DFT results

Formula  System  Theory  Remark  log10 of the rate constant in s⁻¹ from the adsorbed state at 300 °C  log10 of the rate constant in s⁻¹ from the adsorbed state at 400 °C
Ge(100)-(2×1), with one H on each dimer atom  reaction Ge-H* + GaMe3 → Ge-Me* + GaHMe2 (ligand's swap with surface hydrogen), 1.28 nm² cell  transition-state theory on rev-vdW-DF2//r2SCAN+rVV10  not checked against measurements  2.4  3.8